{"compound": "ZrTiCo4 (211)", "space_group": "F-43m, No. 216", "method": "DFT-r2SCAN", "surface energy per unit area [J m-2]": 2.48}
{"compound": "ScMg3 (110)", "space_group": "Pm-3m, No. 221", "method": "DFT-r2SCAN", "surface energy per unit area [J m-2]": 1.08}
{"compound": "L12 MgAg3", "space_group": "Pm-3m", "system": "(100) surface", "method": "DFT-r2SCAN", "surface energy per unit area [J m-2]": 1.00}
{"compound": "K2(NO2)(NO3)", "space_group": "Pmn21", "system": "(120) surface", "method": "DFT-r2SCAN", "surface energy per unit area [J m-2]": 0.15}
{"compound": "LiBi4S7 (0001)", "space_group": "P-3m1, No. 164", "method": "r2SCAN+rVV10", "surface energy per unit area [J m-2]": 0.15}
{"compound": "LiZr2TaC2O2 (0001)", "space_group": "R-3m, No. 166", "method": "DFT-PBEsol", "surface energy per unit area [J m-2]": 0.74}
{"compound": "Zr8O3N9 (40-41)", "space_group": "R-3, No. 148", "method": "DFT-r2SCAN", "surface energy per unit area [J m-2]": 1.07}
{"compound": "Pt8Al (211)", "space_group": "I4/mmm, No. 139", "method": "DFT-r2SCAN", "surface energy per unit area [J m-2]": 1.93}
{"compound": "Ni2Sn (10-10)", "space_group": "P63/mmc, No. 194", "system": "no spin", "method": "DFT-PBEsol", "remark": "perhaps lowered by a distortion", "surface energy per unit area [J m-2]": 1.41}
{"compound": "BeF2", "space_group": "P-1", "system": "(1-12) surface", "method": "r2SCAN+rVV10", "surface energy per unit area [J m-2]": 0.52}
{"compound": "MgAl2Te4", "space_group": "P63mc", "system": "(11-22) surface", "method": "r2SCAN+rVV10", "surface energy per unit area [J m-2]": 0.43}
{"compound": "GaAl7N8", "space_group": "Cm", "system": "(021) surface", "method": "DFT-r2SCAN", "surface energy per unit area [J m-2]": 2.36}
{"compound": "Hf8C2O (111)", "space_group": "C2/m, No. 12", "method": "DFT-r2SCAN", "surface energy per unit area [J m-2]": 2.11}
{"compound": "YbCoGe2 (001)", "space_group": "Cmcm, No. 63", "system": "no spin", "method": "DFT-r2SCAN", "surface energy per unit area [J m-2]": 1.19}
{"compound": "Ti2TaO2N (11-23)", "space_group": "P3121, No. 152", "method": "DFT-r2SCAN", "surface energy per unit area [J m-2]": 2.29}
{"compound": "Sr2Ge", "space_group": "P-62m", "system": "(11-20) surface", "method": "DFT-r2SCAN", "surface energy per unit area [J m-2]": 0.66}
{"compound": "Ca5Y2O8", "space_group": "C2/m", "system": "(111) surface", "method": "DFT-r2SCAN", "surface energy per unit area [J m-2]": 1.02}
{"compound": "Ir2GaGe2 (113)", "space_group": "P-4c2, No. 116", "method": "DFT-r2SCAN", "surface energy per unit area [J m-2]": 0.78}
{"compound": "Tl4SeCl2 (103)", "space_group": "I-42d, No. 122", "method": "r2SCAN+rVV10", "surface energy per unit area [J m-2]": 0.30}
{"compound": "NbVO4", "space_group": "Pbcn", "system": "(101) surface", "method": "DFT-r2SCAN", "surface energy per unit area [J m-2]": 1.07}
{"compound": "WNiPt (20-1)", "space_group": "P21/m, No. 11", "system": "no spin", "method": "DFT-r2SCAN", "surface energy per unit area [J m-2]": 2.53}
{"compound": "MgNiIr5CdB2 (100)", "space_group": "Cmmm, No. 65", "system": "no spin", "method": "r2SCAN+U", "surface energy per unit area [J m-2]": 1.92}
{"compound": "SrRuGe3 (100)", "space_group": "I4mm, No. 107", "method": "DFT-r2SCAN", "surface energy per unit area [J m-2]": 0.93}
{"compound": "Sr3CuO2(O2)2 (012)", "space_group": "P21/c, No. 14", "method": "r2SCAN+U+rVV10", "surface energy per unit area [J m-2]": 0.86}